First-principles data

We ran r2SCAN on the 12 O atoms (those within 4 Å of the defect) at an O vacancy (charge +2; the missing O was bonded to 1 In and 3 Zn; nearest metals Zn at 2.2 Å, Zn at 2.4 Å, Zn at 2.4 Å, In at 2.6 Å and Zn at 3.1 Å) in amorphous indium-zinc oxide (1:3 In:Zn) (remark: not checked against measurements; a learned potential made the glass; without the cell's charged background, about 0.2 eV higher per unit of positive charge) and found that its average initial-state O 1s BE shift vs. the same atoms in the defect-free cell is 0.15 eV.